According to LAK on r²SCAN geometries, a Ga atom (bonded to 5 O; 3.47 Å from the defect) at an O vacancy holding two H (charge +2; as one H on metal and a hydroxyl; the missing O was bonded to 3 Ga; nearest metals Ga at 1.8 Å, Ga at 2.0 Å, Ga at 2.2 Å, Ga at 3.1 Å and Zn at 3.6 Å) in amorphous gallium zinc oxide with an atomic Ga:Zn ratio of 5:1 (remark: such values missed their lab check; a learned potential made the glass; the sign means little, as η is near 1) has a C_Q(⁷¹Ga) of -9.1 MHz.

According to DFT (r2SCAN), a Ga atom (neighbours O at 1.82, 1.97, 2.06 and 2.09 Å; H at 1.57 Å; nearest metal Ga at 3.12 Å; 1.57 Å from the defect) at an O vacancy holding one H (charge -1; as H on metal; the missing O was bonded to 3 Ga; nearest metals Ga at 1.4 Å, Ga at 1.7 Å, Ga at 2.1 Å, Ga at 3.1 Å and Ga at 3.5 Å) in a-Ga2O3 (remark: such values missed their lab check; a learned potential made the glass; metals trap two of the electrons) has a C_Q(⁷¹Ga) of -47.2 MHz and an electric field gradient asymmetry parameter of 0.21.

At the HSE06 on r²SCAN geometries level, a Ga atom (bonded to 4 O; 3.41 Å from the defect) at interstitial H (charge -1; as H on metal; nearest metals Ga at 1.5 Å, Ga at 3.3 Å, Zn at 3.3 Å, Ga at 3.3 Å and Ga at 3.4 Å) in amorphous gallium zinc oxide with an atomic Ga:Zn ratio of 2:1 (remark: such values missed their lab check; a learned potential made the glass; usually not the lowest form at this charge; includes a lasting rearrangement of the glass; the sign means little, as η is near 1) shows a C_Q(⁷¹Ga) of -22.1 MHz.

According to LAK on r²SCAN geometries, a Ga atom (bonded to 4 O; 3.03 Å from the defect) at interstitial H (charge -1; as a hydroxyl; nearest metals Ga at 2.5 Å, In at 2.7 Å, Ga at 2.8 Å, Ga at 3.0 Å and In at 3.1 Å) in amorphous indium gallium oxide with an atomic In:Ga ratio of 1:2 (remark: such values missed their lab check; a learned potential made the glass; metals trap two of the electrons, and in HSE06 such forms are almost never as stable as charge +1) has a C_Q(⁷¹Ga) of 13.7 MHz.

According to HSE06 on r²SCAN geometries, a Ga atom (bonded to 4 O; 3.65 Å from the defect) at an O vacancy (charge 0; the missing O was bonded to 2 In and 2 Zn; nearest metals Zn at 1.4 Å, In at 1.8 Å, Zn at 2.3 Å, In at 3.1 Å and Zn at 3.2 Å) in amorphous 1:3:2 indium-gallium-zinc oxide (remark: such values missed their lab check; a learned potential made the glass) has a C_Q(⁷¹Ga) of -12.0 MHz.

At the DFT (r2SCAN) level, a Ga atom (bonded to 5 O; to 4 O without the defect; 3.88 Å from the defect) at an O vacancy with one H 3.9 Å away (charge -1; as H on metal; the missing O was bonded to 1 In, 2 Ga and 1 Zn; the metals nearest to the vacant site are Zn at 1.5 Å, Ga at 1.8 Å, Ga at 2.1 Å, Zn at 2.6 Å and In at 3.6 Å) in amorphous 2:3:1 indium-gallium-zinc oxide (remark: such values missed their lab check; a learned potential made the glass; metals trap two of the electrons, and in HSE06 such forms are almost never as stable as charge +1) shows a C_Q(⁷¹Ga) of -12.0 MHz and an electric field gradient asymmetry parameter of 0.52.

At the DFT (r2SCAN) level, a Ga atom (bonded to 5 O at 1.82 to 2.29 Å) in amorphous 3:1:1 indium-gallium-zinc oxide (quenched, defect-free, sample ID 8) (remark: such values missed their lab check; a learned potential made the glass; the sign means little, as η is near 1) shows a C_Q(⁷¹Ga) of -18.2 MHz and an electric field gradient asymmetry parameter of 0.95.

According to LAK on r²SCAN geometries, a Ga atom (bonded to 5 O; 3.35 Å from the defect) at an O vacancy with one H 2.6 Å away (charge -1; as H on metal; the missing O was bonded to 3 In; the metals nearest to the vacant site are In at 1.7 Å, In at 1.8 Å, In at 2.3 Å, In at 3.1 Å and Ga at 3.4 Å) in amorphous 2:1:1 indium-gallium-zinc oxide (remark: such values missed their lab check; a learned potential made the glass; it may ionize in a larger cell; metals trap two of the electrons, and in HSE06 such forms are almost never as stable as charge +1; the sign means little, as η is near 1) has a C_Q(⁷¹Ga) of 17.4 MHz.

According to DFT (r2SCAN), a Ga atom (bonded to 4 O; 3.96 Å from the defect) at interstitial H (charge -1; as a hydroxyl; nearest metals Ga at 2.3 Å, Ga at 2.5 Å, Ga at 2.5 Å, Ga at 2.9 Å and In at 3.3 Å) in amorphous 1:4:1 indium-gallium-zinc oxide (remark: such values missed their lab check; a learned potential made the glass; metals trap two of the electrons, and in HSE06 such forms are almost never as stable as charge +1; includes a lasting rearrangement of the glass) has a C_Q(⁷¹Ga) of -12.5 MHz and an electric field gradient asymmetry parameter of 0.72.

According to LAK on r²SCAN geometries, a Ga atom (bonded to 4 O; 3.90 Å from the defect) at interstitial H (charge -1; as a hydroxyl; nearest metals Ga at 2.4 Å, In at 2.6 Å, Ga at 2.6 Å, Ga at 2.9 Å and In at 3.2 Å) in amorphous indium gallium oxide with an atomic In:Ga ratio of 1:5 (remark: such values missed their lab check; a learned potential made the glass; metals trap two of the electrons, and in HSE06 such forms are almost never as stable as charge +1; includes a lasting rearrangement of the glass) has a C_Q(⁷¹Ga) of -15.1 MHz.

According to HSE06 on r²SCAN geometries, a Ga atom (bonded to 4 O; 3.41 Å from the defect) at an O vacancy with one H 2.7 Å away (charge -1; as H on metal; the missing O was bonded to 1 In, 1 Ga and 1 Zn; the metals nearest to the vacant site are In at 1.3 Å, Ga at 1.6 Å, Zn at 2.7 Å, In at 3.1 Å and Ga at 3.4 Å) in amorphous InGaZnO4 (cooled at 270 K/ps) (remark: such values missed their lab check; a learned potential made the glass; metals trap two of the electrons, and in HSE06 such forms are almost never as stable as charge +1) has a C_Q(⁷¹Ga) of -13.0 MHz.

At the HSE06 on r²SCAN geometries level, a Ga atom (bonded to 4 O at 1.81 to 1.89 Å) (the higher in coupling of 2 such) in amorphous gallium zinc oxide with an atomic Ga:Zn ratio of 1:1 (quenched, defect-free, sample ID 5) (remark: such values missed their lab check; a learned potential made the glass) shows a C_Q(⁷¹Ga) of 11.6 MHz.

According to DFT (r2SCAN), a Ga atom (bonded to 5 O; 2.38 Å from the defect) at an O vacancy with two H 2.1 and 4.1 Å away (charge +2; as one H on metal and a hydroxyl; the missing O was bonded to 1 In and 2 Ga; the metals nearest to the vacant site are Ga at 2.4 Å, In at 2.5 Å, Ga at 2.6 Å, In at 3.2 Å and In at 3.3 Å) in amorphous 3:2:1 indium-gallium-zinc oxide (remark: such values missed their lab check; a learned potential made the glass) has a C_Q(⁷¹Ga) of 9.7 MHz and an electric field gradient asymmetry parameter of 0.87.

According to DFT (r2SCAN), a Ga atom (bonded to 4 O; 2.88 Å from the defect) at an O vacancy (charge +2; the missing O was bonded to 1 Ga and 3 Zn; nearest metals Zn at 2.1 Å, Zn at 2.3 Å, Ga at 2.9 Å, Zn at 2.9 Å and Zn at 3.4 Å) in amorphous 1:1:2 indium-gallium-zinc oxide (remark: such values missed their lab check; a learned potential made the glass) has a C_Q(⁷¹Ga) of 30.4 MHz and an electric field gradient asymmetry parameter of 0.60.

At the DFT (r2SCAN) level, a Ga atom (bonded to 5 O at 1.82 to 2.28 Å) in amorphous 1:2:1 indium-gallium-zinc oxide (quenched, defect-free, sample ID 6) (remark: such values missed their lab check; a learned potential made the glass; the sign means little, as η is near 1) shows a C_Q(⁷¹Ga) of 26.0 MHz and an electric field gradient asymmetry parameter of 0.98.

According to HSE06 on r²SCAN geometries, a Ga atom (bonded to 4 O; to 5 O without the defect; 3.01 Å from the defect) at an O vacancy holding two H (charge +2; as one H on metal and a hydroxyl; the missing O was bonded to 2 In and 2 Ga; nearest metals Ga at 1.9 Å, In at 2.2 Å, In at 2.3 Å, Ga at 3.3 Å and Ga at 3.5 Å) in amorphous In-Ga oxide (In:Ga = 2:1) (remark: such values missed their lab check; a learned potential made the glass) has a C_Q(⁷¹Ga) of -15.5 MHz.

According to LAK on r²SCAN geometries, a Ga atom (bonded to 4 O; 3.28 Å from the defect) at an O vacancy holding one H (charge +1; as H on metal; the missing O was bonded to 2 Ga and 2 Zn; nearest metals Zn at 1.8 Å, Ga at 1.9 Å, Ga at 2.4 Å, Zn at 2.4 Å and Ga at 3.5 Å) in amorphous In-Ga-Zn oxide (In:Ga:Zn = 1:3:6) (remark: such values missed their lab check; a learned potential made the glass) has a C_Q(⁷¹Ga) of -17.8 MHz.

At the HSE06 on r²SCAN geometries level, a Ga atom (bonded to 4 O; 3.00 Å from the defect) at interstitial H (charge +1; as a hydroxyl; nearest metals Zn at 2.2 Å, Ga at 2.5 Å, Zn at 2.5 Å, Zn at 2.9 Å and Ga at 3.0 Å) in amorphous gallium zinc oxide with an atomic Ga:Zn ratio of 1:2 (remark: such values missed their lab check; a learned potential made the glass) shows a C_Q(⁷¹Ga) of -12.8 MHz.

At the HSE06 on r²SCAN geometries level, a Ga atom (bonded to 4 O; 2.90 Å from the defect) at interstitial H (charge +1; as a hydroxyl; nearest metals Zn at 2.4 Å, Zn at 2.5 Å, Zn at 2.6 Å, Ga at 2.9 Å and Zn at 3.2 Å) in amorphous 2:1:3 indium-gallium-zinc oxide (remark: such values missed their lab check; a learned potential made the glass; includes a lasting rearrangement of the glass) shows a C_Q(⁷¹Ga) of -6.6 MHz.